First-principles data

PBEsol predicts that Ta3NbSb4O4 (space group P1) has a DOS near EF (about ±0.4 eV) of 0.415 states/eV per atom.
HSE06 gives AsCo2LaSb (space group Fmm2, No. 42) a DOS near EF (about ±0.4 eV) of 0.323 states/eV per atom, a DOS spin polarization near EF of -0.68 % and a highest spin moment of any atom of 1.890 μ_B.
HSE06 predicts that AsGa6N2P2Sb (space group P1, No. 1) has a DOS near EF (about ±0.4 eV) of 0.026 states/eV per atom.
r2SCAN+D3(BJ) gives In6S2Se2Te5 (space group C2/m, No. 12) (using the Sb6S2Se2Te5 cell parameters) a DOS near EF (about ±0.4 eV) of 0.221 states/eV per atom.
rev-vdW-DF2 gives cubic NZr a DOS near EF (about ±0.4 eV) of 0.328 states/eV per atom.
HISS predicts that Sr3NbSn2O9 (space group P-3m1) (remark: doubtful: the run may have ended in a false, metastable or unconverged electronic or spin state) has a DOS near EF (about ±0.4 eV) of 0.169 states/eV per atom.
r2SCAN predicts that In3Al3As3N2Sb (space group Cm) has a DOS near EF (about ±0.4 eV) of 0.055 states/eV per atom.
r2SCAN+D3(BJ)+SOC predicts that Al2BaGa2Sr (space group P4mm, No. 99) has a DOS near EF (about ±0.4 eV) of 0.285 states/eV per atom.